{"formula": "MnRu2As", "sg": "No. 123", "xc": "GGA-PBEsol", "electronic DOS in a window of about ±0.4 eV centered on the Fermi energy [states/eV per atom]": 0.615, "spin polarization near the Fermi level [%]": 48.24, "largest local spin magnetic moment μ_spin [μ_B]": 3.265}
{"formula": "CoNi2Ga", "sg": "No. 123", "xc": "DFT-LDA", "electronic DOS in a window of about ±0.4 eV centered on the Fermi energy [states/eV per atom]": 1.258, "spin polarization near the Fermi level [%]": -45.87, "largest local spin magnetic moment μ_spin [μ_B]": 1.071, "magnetocrystalline anisotropy energy E_MCA (positive favors an easy axis) [meV atom⁻¹]": 0.064, "K_u [MJ/m³]": 0.937, "orbital magnetic moment μ_L of the most magnetic species [μ_B]": 0.089}
{"formula": "HfTa3C4", "sg": "No. 139", "xc": "DFT-LDA", "electronic DOS in a window of about ±0.4 eV centered on the Fermi energy [states/eV per atom]": 0.293}
{"formula": "ScCoTiSi2", "sg": "No. 12", "case": "neutral Sc on the Ti site (Sc(Ti)), cell size N_atoms = 30", "xc": "r²SCAN+rVV10", "electronic DOS in a window of about ±0.4 eV centered on the Fermi energy [states/eV per atom]": 0.584}
{"formula": "PtCu5Zn6", "sg": "No. 71", "xc": "MACE-MPA-0 (machine-learned potential)", "remark": "without LO-TO splitting", "highest Γ-point phonon frequency [cm^-1]": 193}
{"formula": "(11-20)-oriented Co2Pd3Ni surface", "sg": "No. 156", "case": "d_slab = 7.9 Å", "xc": "HSE06 hybrid DFT", "electronic DOS in a window of about ±0.2 eV centered on the Fermi energy [states/eV per atom]": 0.303, "spin polarization near the Fermi level [%]": -34.82, "largest local spin magnetic moment μ_spin [μ_B]": 2.279}
{"formula": "LiSnAs", "sg": "No. 166", "case": "neutral Sn vacancy (V(Sn)), cell size N_atoms = 24", "xc": "r2SCAN meta-GGA", "mean outward relaxation of the nearest neighbours around the defect [Å]": 0.042, "maximum displacement of a host atom from its unrelaxed position [Å]": 0.207}
{"formula": "Co2NiAl3", "sg": "No. 156", "case": "neutral Al vacancy (V(Al)) (next to 6 Al, 3 Co and 3 Ni), 54-atom cell, μ_i = μ_i(pure element)", "xc": "BEEF-vdW", "remark": "doubtful: it includes the strain energy of another functional's geometry", "E_form [eV]": 1.9}
{"formula": "LaBiO4", "sg": "No. 15", "xc": "GGA-PBEsol", "calculated energy gap [eV]": 0.9}
{"formula": "alpha-CuAlBr4", "sg": "No. 112", "xc": "PBEsol+D3(BJ)", "remark": "doubtful: it includes the strain energy of another functional's geometry", "E_form [eV atom⁻¹]": -1.0}
{"formula": "VMo4GeSi2", "sg": "No. 15", "xc": "r²SCAN+SOC", "electronic DOS in a window of about ±0.4 eV centered on the Fermi energy [states/eV per atom]": 0.552}
{"formula": "(010)-oriented MgRhSi2 surface", "sg": "No. 63", "case": "d_slab = 8.9 Å", "xc": "HSE12s", "calculated energy gap [eV]": 0.0}
{"formula": "(010)-oriented YWO4 surface", "sg": "No. 65", "case": "d_slab = 3.4 Å", "xc": "DFT-LDA", "remark": "doubtful: it includes the strain energy of another functional's geometry", "E_surf [J/m2]": 1.2}
{"formula": "In4S5Br", "case": "sheet, far pair", "xc": "TM", "calculated max. energy gap near E_F [eV]": 1.636, "calculated highest occupied to lowest unoccupied eigenvalue gap [eV]": 0.131}
{"formula": "RhPoBr", "sg": "No. 12", "xc": "optB88-vdW", "incompressibility [GPa]": 33}
{"formula": "(001)-oriented SnGe2 surface", "sg": "No. 141", "case": "4.5 Å thick hydrogen-passivated film", "xc": "HISS", "remark": "doubtful: this k-mesh is coarse for a metal", "E_vac − E_CBM [eV]": 2.5}
{"formula": "Cd3Zn4S3Te4", "sg": "No. 160", "case": "As replacing Te (As(Te)) (next to 1 Cd and 3 Zn), sublattice concentration 1/12", "xc": "r2SCAN meta-GGA", "remark": "doubtful", "total spin moment per cell [μ_B]": 0.264, "largest local spin magnetic moment μ_spin [μ_B]": 0.073}
{"formula": "Ta4CuGa", "sg": "No. 124", "case": "Ti replacing Ta (Ti(Ta)), sublattice concentration 1/16", "xc": "GGA-PBEsol", "electronic DOS in a window of about ±0.4 eV centered on the Fermi energy [states/eV per atom]": 0.738}
{"formula": "(001)-oriented Au12Ge surface", "sg": "No. 204", "case": "d_slab = 3.8 Å", "xc": "HISS", "calculated energy gap [eV]": 0.0}
{"formula": "InNiGe", "sg": "No. 216", "xc": "HSE06 hybrid DFT", "calculated energy gap [eV]": 0.0}
{"formula": "(001)-oriented Na2IrO4 surface", "sg": "No. 12", "case": "d_slab = 10.4 Å", "xc": "TASK", "work function [eV]": 4.3}
{"formula": "β-InSe", "sg": "No. 194", "case": "Sc replacing Se (Sc(Se)), sublattice concentration 1/16", "xc": "r²SCAN+rVV10", "calculated highest occupied to lowest unoccupied eigenvalue gap [eV]": 0.000}
{"formula": "(001)-oriented Y2ZnSn surface", "sg": "No. 11", "case": "d_slab = 7.9 Å", "xc": "SOGGA", "electronic DOS in a window of about ±0.2 eV centered on the Fermi energy [states/eV per atom]": 1.283}
{"formula": "CuHg2BSe4", "sg": "No. 82", "case": "Al replacing B (Al(B)), sublattice concentration 1/5", "xc": "HISS+SOC", "calculated max. energy gap near E_F [eV]": 1.153, "calculated highest occupied to lowest unoccupied eigenvalue gap [eV]": 1.153}